Computed values

compound & symmetry & theory & surface IP [eV] \\
\hline
CuNbF6 & P312 & r2SCAN, for its lowest face & 5.61 \\